Calculated properties

amorphous In-Zn oxide (In:Zn = 5:1), In atom (with a share of the trapped electrons; neighbours O at 2.09, 2.14, 2.16 and 2.33 Å; nearest metal In at 2.95 Å; 2.38 Å from the defect) at an O vacancy holding one H (charge -1; as H on metal; the missing O was bonded to 3 In; nearest metals In at 1.8 Å, In at 2.1 Å, In at 2.4 Å, In at 3.4 Å and In at 3.6 Å) by r2SCAN (remark: a learned potential made the glass; it may ionize in a larger cell; metals trap two of the electrons, and in HSE06 such forms are almost never as stable as charge +1) -> gain of s electrons in the atom's sphere (relative to the same atom without the defect) 0.08
amorphous In-Ga-Zn oxide (In:Ga:Zn = 10:1:1), Ga atom (with a share of the trapped electrons; neighbours O at 1.91, 1.92 and 1.96 Å; nearest metal In at 2.80 Å; 1.59 Å from the defect) at an O vacancy with one H 3.3 Å away (charge -1; as H on metal; the missing O was bonded to 2 Ga and 1 Zn; the metals nearest to the vacant site are Ga at 1.6 Å, In at 2.0 Å, Ga at 2.2 Å, Zn at 3.3 Å and In at 3.7 Å) by r2SCAN (remark: a learned potential made the glass; it may ionize in a larger cell; metals trap two of the electrons, and in HSE06 such forms are almost never as stable as charge +1; includes a lasting rearrangement of the glass) -> gain of s electrons in the atom's sphere (relative to the same atom without the defect) 0.10
a-In–Ga–Zn–O with cation ratio In:Ga:Zn = 1:2:1, In atom (with a share of the trapped electrons; neighbours O at 2.14, 2.20, 2.25, 2.26 and 2.27 Å; nearest metal Ga at 2.81 Å; 2.0 Å from the defect) at an O vacancy with one H 3.9 Å away (charge -1; as H on metal; the missing O was bonded to 1 In, 2 Ga and 1 Zn; the metals nearest to the vacant site are Ga at 1.8 Å, In at 2.0 Å, In at 2.2 Å, Zn at 2.5 Å and In at 3.2 Å) by r2SCAN (remark: a learned potential made the glass; the structure isn't a minimum in HSE06; metals trap two of the electrons, and in HSE06 such forms are almost never as stable as charge +1) -> gain of s electrons in the atom's sphere (relative to the same atom without the defect) 0.05
amorphous In-Ga oxide (In:Ga = 1:5), Ga atom (with a share of the trapped electrons; neighbours O at 1.90, 1.91 and 1.92 Å; H at 2.17 Å; nearest metal Ga at 2.38 Å; 1.44 Å from the defect) at an O vacancy holding one H (charge -1; as H on metal; the missing O was bonded to 1 In and 2 Ga; nearest metals Ga at 1.4 Å, Ga at 1.6 Å, In at 2.4 Å, Ga at 2.8 Å and Ga at 3.4 Å) by r2SCAN (remark: a learned potential made the glass; metals trap two of the electrons, and in HSE06 such forms are almost never as stable as charge +1) -> gain of s electrons in the atom's sphere (relative to the same atom without the defect) 0.13
amorphous Ga-Zn oxide (Ga:Zn = 1:5), Zn atom (with a share of the trapped electrons; neighbours O at 1.97, 1.98 and 2.12 Å; nearest metal Zn at 2.49 Å; 1.86 Å from the defect) at an O vacancy (charge 0; the missing O was bonded to 1 Ga and 3 Zn; nearest metals Zn at 1.4 Å, Zn at 1.8 Å, Zn at 1.9 Å, Ga at 3.0 Å and Zn at 3.4 Å) by r2SCAN (remark: a learned potential made the glass; includes a lasting rearrangement of the glass) -> gain of s electrons in the atom's sphere (relative to the same atom without the defect) 0.06
amorphous Ga-Zn oxide (Ga:Zn = 5:1), Ga atom (with a share of the trapped electrons; neighbours O at 1.87, 1.89 and 1.95 Å; nearest metal Ga at 2.39 Å; 4.68 Å from the defect) at interstitial H (charge -1; as a hydroxyl; nearest metals Ga at 2.4 Å, Zn at 2.5 Å, Zn at 2.5 Å, Ga at 2.6 Å and Ga at 2.7 Å) by r2SCAN (remark: a learned potential made the glass; metals trap two of the electrons; includes a lasting rearrangement of the glass) -> gain of s electrons in the atom's sphere (relative to the same atom without the defect) 0.11
a-In–Ga–Zn–O with cation ratio In:Ga:Zn = 2:3:1, Ga atom (with a share of the trapped electrons; neighbours O at 1.89, 1.91 and 1.96 Å; nearest metal Ga at 2.49 Å; 2.65 Å from the defect) at interstitial H (charge -1; as a hydroxyl; nearest metals In at 2.3 Å, Ga at 2.5 Å, Ga at 2.6 Å, Ga at 2.7 Å and Zn at 3.0 Å) by r2SCAN (remark: a learned potential made the glass; metals trap two of the electrons, and in HSE06 such forms are almost never as stable as charge +1; includes a lasting rearrangement of the glass) -> gain of s electrons in the atom's sphere (relative to the same atom without the defect) 0.10